Simulation summary

PET-MAD-S 1.6+D3(BJ) (machine-learned potential) predicts that a two-dimensional crystal of Cl1 Sc1 Se1 (space group Pmmn) (1L nanosheet) has a cleavage energy of 0.25 J m⁻².

r2SCAN+SOC predicts that Au2 Bi1 Sn1 (space group Pmmn) has a D(E) averaged from about 0.2 eV below to about 0.2 eV above E_F of 0.394 states/eV per atom.

r2SCAN+rVV10 gives a neutral Cl vacancy defect (6-fold site) in Ac4 Cl5 Co1 (space group C2/m) (30 atoms per supercell) a D(E) averaged from about 0.4 eV below to about 0.4 eV above E_F of 0.389 states/eV per atom.

r2SCAN meta-GGA gives YInIr2O7 (space group Imma) a bulk modulus B of 218 GPa.

HISS gives a neutral S antisite on the In site (next to 1 Ga and 3 Se) in a sheet of Ga1 In3 S1 Se3 (32 atoms per supercell) a calculated largest energy gap near the Fermi level of 1.494 eV, a calculated occupied-unoccupied gap of 1.494 eV, a cell spin magnetic moment of 1 Bohr magnetons and a maximum atom-resolved spin moment of 0.566 Bohr magnetons.

r2SCAN+D3(BJ)-ATM predicts that Sr2BaCa3N2Sb2 (space group Fmmm) has a formation energy per atom of -1.19 eV atom⁻¹.

r2SCAN+SOC predicts that Pb4 S1 Se4 Sn1(100) (space group C2/m) (thickness t = 12.3 Å) has a calculated smallest valence-to-conduction band gap at the same k-point of 0.820 eV.

vdW-DF2 gives a neutral La vacancy in La2Cu3AuAs4 (space group P-4m2) (40-atom cell, from the pure elements) (remark: doubtful: it includes the strain energy of another functional's geometry) an E_form of 2.26 eV.

r2SCAN meta-GGA gives As3 Cd2 Cs1 Mg2 (space group P4mm) a unit-cell edge length a of 4.505 Å and a c of 10.84 Å.

HSE06 hybrid DFT gives a neutral Hf vacancy defect in Hf6 N1 Zr2 (space group Fm-3m) (36-atom cell, chemical potentials of the pure elements) (remark: doubtful: it includes the strain energy of another functional's geometry) an E_form of 2.80 eV.

HSE06+D3(BJ) predicts that Ge1 Se6 Ti1 (space group P-1) has a calculated largest energy gap near the Fermi level of 0.844 eV and a calculated occupied-unoccupied gap of 0.844 eV.

r2SCAN meta-GGA gives a neutral Cu vacancy defect (site 1 of 3) in Cu9 In2 Mg1 (space group C2/m) (36-atom cell, chemical potentials of the pure elements) an E_form of 0.49 eV.

HISS gives the (010) surface of NaAuSe2 (space group P21/c) (12.5 Å film) a calculated smallest valence-to-conduction band gap at the same k-point of 0.971 eV.

HSE06+D3(BJ) gives Hf3 S4 Se1 Te1 (space group Cm) a calculated largest energy gap near the Fermi level of 0.543 eV and a calculated occupied-unoccupied gap of 0.543 eV.

DFT (PBEsol) gives Cu1 Rh1 Sn1 Ti1(110) (space group F-43m) (thickness t = 6.6 Å) a WF of 4.50 eV.

DFT (PBEsol) gives a neutral Al vacancy in Pd3Al (space group P4/mbm) (32-atom cell) a D(E) averaged from about 0.4 eV below to about 0.4 eV above E_F of 0.750 states/eV per atom.

HSE12s+SOC gives the neutral Sr self-interstitial in Ba1 Mg4 Sr1 (space group F-43m) (24 atoms per supercell) a D(E) averaged from about 0.4 eV below to about 0.4 eV above E_F of 0.682 states/eV per atom.

r2SCAN meta-GGA gives Pt substituting for Pd (next to 6 Ag, 4 Pd and 2 Sn) in Pd3Ag2Sn (space group P2/m) (1 in 12) a unit-cell edge length a of 4.725 Å, a cell length b of 5.993 Å, a c of 7.143 Å, an avg. dopant–NN distance (12 neighbors) of 2.863 Å and an atomic volume change ΔΩ/Ω_0 of 0.128 %.

HSEsol predicts that a neutral S-on-Se antisite (next to 4 Zn) in HgZn5S4Se2 (space group P1) (24-atom cell) has a calculated largest energy gap near the Fermi level of 1.788 eV and a calculated occupied-unoccupied gap of 1.788 eV.

r2SCAN meta-GGA gives a P-for-O substitution (next to 4 Sn) in a sheet of Cu1 O4 Sn3 (1/16 substitution) a D(E) averaged from about 0.4 eV below to about 0.4 eV above E_F of 0.324 states/eV per atom.

r2SCAN+D3(BJ)-ATM gives an I-for-S substitution (site 2 of 3) in lithium thiophosphate (Li3PS4) (space group Pmn21) (1/16 substitution) a substitution energy of 1.28 eV.

DFT (PBEsol) predicts that a Ni-for-Fe substitution in Cr1 Fe1 Ta2 (space group Fm-3m) (1/8 substitution) has a D(E) averaged from about 0.4 eV below to about 0.4 eV above E_F of 0.693 states/eV per atom, a spin polarisation near the Fermi level of 2.69 %, a cell spin magnetic moment of 1.318 Bohr magnetons and a maximum atom-resolved spin moment of 0.446 Bohr magnetons.

r2SCAN+SOC predicts that Ag1 Au2 Sr1 Zn2(10-10) (space group P-3m1) (thickness t = 11.6 Å) has a WF of 4.03 eV.

r2SCAN meta-GGA predicts that Sr2BaBN3 (space group P4/mmm) has a unit-cell edge length a of 3.954 Å, a c of 8.557 Å, a crystal density of 4.536 g/cm^3, a mean nearest-neighbour (NN) spacing of 2.023 Å and a nearest-neighbor distance averaged over Sr atoms of 2.438 Å.